First-principles data

* Sc2Rh5SnSi2 (P4/mbm): DFT-r2SCAN formation energy -0.99 eV/atom
* CaPd₄Ge₂ (P4₂/mnm, No. 136): DFT-r2SCAN formation energy -0.68 eV/atom
* GaGeSe₃ (P3̄1m, No. 162): r²SCAN+rVV10 formation energy -0.42 eV/atom
* Cs₂CaH₂F₂ (I4/mmm, No. 139): DFT-r2SCAN formation energy -1.99 eV/atom
* CsSbPoO6 (Imma): DFT-r2SCAN formation energy -1.30 eV/atom
* C₁₂H₂₀N₁₄Ni (P1̄, No. 2): r²SCAN+rVV10 formation energy -0.01 eV/atom
* BaThBr6 (Pmma): r²SCAN+rVV10 formation energy -2.15 eV/atom
* Cr3PtP4 (Pm): DFT-r2SCAN formation energy -0.50 eV/atom